First-principles data

## a-Al₀.₆Nb₀.₄O₁.₉ on top of GaAs
r2SCAN with hybrid band edges results
remark: a learned potential made the glass; this method failed its lab check
electron injection barrier: 1.296 eV
hole injection barrier: 3.758 eV

## S in an hcp Co matrix (T = 700 K)
DFT (r2SCAN) results
intergranular segregation free energy: -0.162 eV
segregation energy at the most favourable site: -0.606 eV
change in crystal volume due to one solute atom: 2.096 Å3

## VPd₂/SiGe (110) Schottky junction
DFT (r2SCAN) results
interfacial energy γ: -0.55 J/m^2

## YₓBi₁₋ₓInO₃ (x = 0.5)/PbTiO₃ heterojunction, (001) orientation, at the in-plane lattice constant of PbTiO₃
a dielectric-dependent hybrid + spin-orbit coupling results
remark: this method failed a lab check: barrier for electrons
ΔEc (PbTiO₃ relative to Y₀.₅Bi₀.₅InO₃): -1.589 eV